| crystal | space group | case | theory | result |
|---|---|---|---|---|
| V13Pd3 | Amm2 | neutral vanadium vacancy defect (Va_V) (site 4 of 7), 32 atoms per supercell | HSE06 | electronic density of states near the Fermi level (within about 0.4 eV) 0.760 states/eV per atom |
| MnCuIn2 | P4/mmm | - | PBEsol+SOC | electronic density of states near the Fermi level (within about 0.4 eV) 0.448 states/eV per atom; highest spin magnetic moment among all atomic sites 3.018 Bohr magnetons; magnitude of the largest atomic orbital magnetic moment 0.018 Bohr magnetons; enthalpy of mixing ΔH_mix from the P4/mmm end members MnIn and CuIn -33.03 meV atom⁻¹ |
| Li2BaSrBi2 | C2/m | - | HSE06 | calculated electronic band gap 1.01 eV |
| WC-type NbN | - | - | vdW-DF2 | electronic density of states near the Fermi level (within about 0.4 eV) 0.162 states/eV per atom |